First-principles data

Task: estimate the DFT (PBE) result for a (010) slab of ordered Ge0.5Si0.5O2 (space group #14) (6.6 Å thick).
Answer: electron affinity 5.6 eV

Q: What does DFT (PBE) give for the (0001) surface of Sr3GaN3 (space group P63/m) (5.4 Å film)?
A: The electron affinity is 2.4 eV.

Task: estimate the DFT (PBE) result for a (100) slab of CuLaOS (space group #129) (8.0 Å thick).
Answer: electron affinity 2.3 eV

Q: What does HSE06@PBE give for the (100) surface of Al3PAs2 (space group I-4m2) (7.9 Å film)?
A: The electron affinity is 4.0 eV.

Task: estimate the LAK result for the (001) surface of Hf2N2O (space group C2/c) (7.2 Å film).
Answer: electron affinity 3.7 eV

Task: estimate the HSE06@PBE result for the (001) surface of Sr2PdO3 (space group Immm) (19.1 Å film).
Answer: electron affinity 2.1 eV

Q: What does DFT (PBE) give for a (110) slab of sinoite (N2OSi2) (14.2 Å thick)?
A: The electron affinity is 3.0 eV.

Q: What does DFT (PBE) give for a (100) slab of GeSi2 (space group #119) (H-terminated 3.9 Å slab)?
A: The electron affinity is 3.0 eV.

Q: What does PBEsol+D3(BJ) give for Te substituting for S (site 2 of 3) in a sheet of Ge2S3Se (1 in 18) (remark: doubtful)?
A: The electron affinity is 5.9 eV.

Task: estimate the optB88-vdW result for a (11-20) slab of ordered Ga0.5Al0.5P (space group #156) (9.6 Å thick).
Answer: electron affinity 4.0 eV

Q: What does HSE06@PBE give for a (010) slab of ordered Sn0.5Ge0.5O2 (space group #18) (5.1 Å thick)?
A: The electron affinity is 6.5 eV.

Task: estimate the DFT (r2SCAN) result for a 2D slab of ordered Hf0.75Ti0.25S2 (space group #164) (number of layers: 1).
Answer: electron affinity 5.5 eV

Task: estimate the HSE06@PBE result for a 2D slab of O2Sn (space group #186) (number of layers: 1).
Answer: electron affinity 5.2 eV
When O2Sn (P42/mnm) is measured, the electron affinity is 4.8 eV.

Q: What does WC give for a (11-20) slab of CCdSiTe (space group #160) (5.8 Å thick)?
A: The electron affinity is 4.5 eV.

Q: What does DFT-LDA give for the (100) surface of InGa2Al3Sb6 (space group C2) (6.7 Å film)?
A: The electron affinity is 4.7 eV.

Q: What does DFT (PBEsol) give for a film, in (001) orientation, of OSr (around 13 angstroms thick, outermost strontium swapped out for cadmium)?
A: The electron affinity is 5.2 eV.

Q: What does DFT (PBEsol) give for a (110) slab of AlN (space group #216) (7.7 Å thick)?
A: The electron affinity is 3.2 eV.
In the lab, AlN (phase not stated) shows an electron affinity of 1.9 eV (clean surface, approximate).

Q: What does PBE+D4 give for a (11-20) slab of ordered In0.5Ga0.5N (space group #156) (5.0 Å thick)?
A: The electron affinity is 4.6 eV.

Q: What does DFT (PBEsol) give for a (11-20) slab of KO2Sc (space group #166) (4.8 Å thick)?
A: The electron affinity is 0.7 eV.

Q: What does DFT (r2SCAN) give for a (11-20) slab of As2In4NP (space group #160) (10.2 Å thick)?
A: The electron affinity is 4.6 eV.

Q: What does DFT (PBE) give for the (11-20) surface of ZnGeN2 (space group P3m1) (9.5 Å film)?
A: The electron affinity is 5.0 eV.

Q: What does DFT-LDA give for a 2D slab of InS (space group #187) (number of layers: 1)?
A: The electron affinity is 4.9 eV.

Task: estimate the PBEsol+D3(BJ) result for a 2D slab of Cd2Cl6Zn (space group #12) (2 ML).
Answer: electron affinity 4.2 eV

Task: estimate the DFT (PBEsol) result for a (010) slab of I3PbRb (space group #62) (9.5 Å thick).
Answer: electron affinity 3.1 eV

Task: estimate the HSE06@PBE result for a (010) slab of AlAs3Ga2 (space group #44) (18.1 Å thick).
Answer: electron affinity 4.0 eV

Q: What does DFT (PBE) give for a (11-20) slab of CaSb2Zn2 (space group #164) (8.8 Å thick)?
A: The electron affinity is 3.2 eV.

Q: What does HSE06@PBE give for the (001) surface of SnF2 (space group P41212) (8.5 Å film)?
A: The electron affinity is 1.8 eV.

Q: What does DFT (PBE) give for the (11-20) surface of Rb2PdC2 (space group P-3m1) (10.9 Å film)?
A: The electron affinity is 1.3 eV.

Q: What does DFT (PBEsol) give for the (110) surface of tetragonal GeS2 (space group I-42d) (5.9 Å film)?
A: The electron affinity is 4.6 eV.

Task: estimate the DFT (PBE) result for a 2D slab of 1T-PtSe2 (space group #164) (2 ML).
Answer: electron affinity 4.4 eV

Q: What does DFT (PBEsol) give for the (0001) surface of InGaO3 (space group R-3) (9.5 Å film)?
A: The electron affinity is 4.7 eV.

Task: estimate the DFT (PBE) result for a 2D slab of GeTe.
Answer: electron affinity 3.4 eV